Calculations on a Ge vacancy near the interface between SiO2 and relaxed Si0.25Ge0.75(001) (2.1 Å into the Si0.25Ge0.75 from interface 2, at a site bonded to 2 Ge + 2 Si) with HSE (remark: one site in one model; the carrier is trapped on other atoms nearby; not converged with the cell's size; this method missed its lab check) yield an energy of the 0/-1 transition level relative to the valence-band edge of Si0.25Ge0.75 of 0.15 eV, a (0/-1) charge transition level below the CBM of Si0.25Ge0.75 of 0.68 eV, a (0/-1) charge transition level above the VBM of amorphous SiO2 of 4.53 eV, a CTL (0/-1) depth below the a-SiO2 CBM of 2.95 eV, an energy of the -1/-2 transition level relative to the valence-band edge of Si0.25Ge0.75 of 0.54 eV and a (-1/-2) charge transition level below the CBM of Si0.25Ge0.75 of 0.29 eV.